Computed values

reaction Ti(N(CH3)2)3Cp(g) + 2 SiH3CH3(g) → TiSi2(s) + CpH(g) + HN(CH3)2(g) + 2 CH3NCH2(g) + 2 H2(g) + 2 CH4(g)
functional: ωB97M(2) with measured sublimation enthalpies and rev-vdW-DF2's formation energy of the solid
remark: the same calculation in ωB97M-V missed its lab check
heat of reaction at 298 K (ΔH): 1.89 eV